Simulation summary

Within r2SCAN with half a core hole, an O atom (neighbours Ga at 1.82 Å (which has 4 O), In at 2.14 Å (5 O), In at 2.20 Å (6 O)) in amorphous phase of InGaZnO₄ (270 K/ps quench) (defect-free, quenched sample 4, 1 eV broadening, energy scale calibrated to ZnO's measured peak) (remark: not checked against measurements; a learned potential made the glass) is found to have an absolute height of the 1st of 4 peaks in the oxygen K-edge absorption spectrum of 0.87 Mb, a peak absorption cross section at the oxygen K edge (2nd peak out of 4) of 0.83 Mb, an O K-edge XANES peak cross-section (peak 3 of 4) of 1.01 Mb and an O K-edge XAS intensity at the top of peak 4 of 4 (as a cross section) of 0.46 Mb.